| formula | symmetry | case | theory | remark | surface energy σ [J/m²] | experiment |
|---|---|---|---|---|---|---|
| CoB(001) surface | Pnma | 7.7-Å-thick slab | LDA | - | 3.82 | - |
| CuPt-type In0.5Ga0.5P(11-20) surface | - | 4.0-Å-thick slab | PET-OMat-S (machine-learned potential) | - | 0.48 | - |
| awaruite (Ni3Fe) | - | (111)-oriented surface, 4.1-Å-thick slab | EAM (force field) | - | 1.74 | - |
| MoSi2-type Hf2Cu(001) surface | I4/mmm | 5.6-Å-thick slab | PBE | - | 2.49 | - |
| RuCuAl2 | P4/mmm | (110) surface, 6.4 Å film | BLYP | doubtful: it includes the strain energy of another functional's geometry | 1.10 | - |
| wurtzite AlAs | P63mc | (10-10) surface, 10.3 Å film | LDA | - | 0.79 | - |
| InGaAlAs3(100) surface | Imm2 | 4.1-Å-thick slab | PET-OMAD-S (machine-learned potential) | - | 0.56 | - |
| CsKTe3 | Cmc21 | (110) surface, 6.9 Å film | PET-OMat-S (machine-learned potential) | - | 0.12 | - |
| Ti2CoCu(010) surface | P21/m | 7.5-Å-thick slab | r2SCAN | doubtful: it includes the strain energy of another functional's geometry | 2.20 | - |
| Si-II(001) surface | - | 16.5-Å-thick slab | SCC-DFTB (tight binding) | - | 0.95 | Si (Fd-3m): surface energy = 1.23 J/m² ({111} implied) |
| In2AlP3(10-10) surface | P-3m1 | 6.6-Å-thick slab | r2SCAN | doubtful: it includes the strain energy of another functional's geometry | 0.47 | - |
| bcc Fe(111) surface | - | 9.0-Å-thick slab | PBEsol | doubtful: it includes the strain energy of another functional's geometry | 3.13 | Fe (δ, Im-3m): mean surface energy = 2.08 J/m² (solid at melting point) |
| In2Al5 | C2/m | (100) surface, 4.5 Å film | PBE | doubtful: it includes the strain energy of another functional's geometry | 0.82 | - |
| AuSn2(001) surface | I4/mmm | 19.4-Å-thick slab | PBEsol | - | 0.36 | - |
| BaPSe3 | P21/c | (010) surface, 12.2 Å film | PBE | - | 0.38 | - |
| ordered Hf0.5Zr0.5O2(010) surface | Pmmn | 7.1-Å-thick slab | BLYP | doubtful: it includes the strain energy of another functional's geometry | 0.81 | - |
| monoclinic NaOH(010) surface | P21/m | 6.7-Å-thick slab | PBEsol | - | 0.41 | - |
| PtCoO2 delafossite(11-20) surface | - | 4.2-Å-thick slab | PET-OMat-S (machine-learned potential) | - | 1.41 | - |
| HfTi2N3(110) surface | I4/mmm | 4.3-Å-thick slab | AM05 | doubtful: it includes the strain energy of another functional's geometry | 1.59 | - |
| Hf2Ta3(110) surface | C2/m | 8.8-Å-thick slab | PBEsol | doubtful: it includes the strain energy of another functional's geometry | 2.55 | - |
| Ge2SiN4(010) surface | P21/m | 7.5-Å-thick slab | PET-MAD-S 1.6 (machine-learned potential) | - | 2.50 | - |
| rock-salt ZrN(001) surface | Fm-3m | 20.5-Å-thick slab | r2SCAN | - | 1.57 | - |
| orthorhombic tridymite (SiO2) | C2221 | (110) surface, 4.3 Å film | SevenNet-0+D3(BJ) (machine-learned potential) | - | 0.66 | SiO2 (amorphous): mean surface energy = 0.27 J/m² (surface enthalpy) |
| wurtzite GaN | P63mc | (10-10) surface, 5.5 Å film | PBEsol+D3 | - | 1.96 | - |
| karrooite (MgTi2O5) | Cmcm | (001) surface, 5.1 Å film | LDA | doubtful: it includes the strain energy of another functional's geometry | 1.68 | - |
| AgBiAsI(11-20) surface | R3m | 6.2-Å-thick slab | PBEsol | doubtful: it includes the strain energy of another functional's geometry | 0.32 | - |
| Ta2O5(010) surface | Cmmm | 6.6-Å-thick slab | PBE | - | 0.62 | - |
| zinc-blende InBi(110) surface | - | 11.8-Å-thick slab | PET-OMat-S (machine-learned potential) | - | 0.25 | - |
| B2NAs(010) surface | C2/m | 6.6-Å-thick slab | PBE | - | 0.34 | - |
| ThB6(311) surface | Pm-3m | 6.2-Å-thick slab | r2SCAN+D4 | - | 2.46 | - |
| TaSiC2 | R3m | (11-20) surface, 9.6 Å film | PBEsol | - | 2.06 | - |
| Ag2Se(100) surface | Cmcm | 6.9-Å-thick slab | SevenNet-0 (machine-learned potential) | - | 0.19 | - |